Computed values

1. Ta2WB4 [Immm]: HISS volume 9.9 Å³ per atom